We ran r²SCAN on tetragonal CaLa2As2 in #127 and found that its E_form is -1.5 eV per atom.
When BaIrPdO6 in P312 is calculated with PBEsol, the E_form is -1.2 eV per atom.
We ran PBEsol on monoclinic InAl3P2SbAs in #8 and found that its E_form is -0.3 eV per atom.
We ran MACE-MPA-0 (machine-learned potential) on tetragonal Nb4Fe2NiPtSn4 in #82 and found that its E_form is -0.3 eV per atom.
We ran r²SCAN on rhombohedral LaAg8Te6 in #148 and found that its E_form is -0.4 eV per atom.
We ran PBEsol on monoclinic Pb3Sn3Te2Se4 in #8 and found that its E_form is -0.4 eV per atom.
When hexagonal KBaSb in #194 is calculated with HSE06 (remark: doubtful: it includes the strain energy of another functional's geometry), the E_form is -0.9 eV per atom.
When a freestanding sheet of monoclinic RhClI2 in #12 (1-layer) is calculated with MS0 (remark: doubtful: it includes the strain energy of another functional's geometry), the E_form is -0.6 eV per atom.
When monoclinic Pd2Ge2S4TeSe in #8 is calculated with LDA (remark: doubtful: it includes the strain energy of another functional's geometry), the E_form is -0.3 eV per atom.
When orthorhombic TiIr2 in #65 is calculated with r2SCAN-L (remark: doubtful: it includes the strain energy of another functional's geometry), the E_form is -0.8 eV per atom.
We ran PET-OMat-S (machine-learned potential) on orthorhombic TaNb12Sb3 in #47 and found that its E_form is -0.2 eV per atom.
We ran PBEsol on Ba2SrLu4O9 in R32 and found that its E_form is -3.3 eV per atom.
We ran rev-vdW-DF2 on Ca4Tl4S4Br3Cl in R3m and found that its E_form is -1.7 eV per atom.
We ran BLYP on monoclinic Ta2SnO6 in #12 and found that its E_form is -2.8 eV per atom.
When Zn4P2SbAs5 in Cm is calculated with PBEsol, the E_form is 0.0 eV per atom.
When Sc3Hf2N4 in C2/m is calculated with r²SCAN, the E_form is -1.9 eV per atom.